Calculated properties

Cd2SSe in P4/mmm, neutral S-on-Se antisite, 32-atom cell, from the pure elements
functional: DFT (PBEsol)
formation energy: -0.2 eV

monoclinic WSSe in Pm, freestanding sheet, 1 ML
functional: PBE+D3(BJ)
formation energy: -0.6 eV per atom

TiCoPt2Al2 in Amm2, Nb substituting for Ti, 1 in 6
functional: DFT (PBE)
lattice constant a: 3.977 Å
lattice constant b: 3.888 Å
lattice constant c: 11.15 Å
mean distance from the doped site to its 12 nearest neighbours: 2.792 Å
change in volume per atom: 0.537 %

orthorhombic ordered PdGe0.5Si0.5(100) slab in Pmn2_1, film thickness 3.5 Å
functional: DFT (PBE)
surface energy: 1.0 J/m²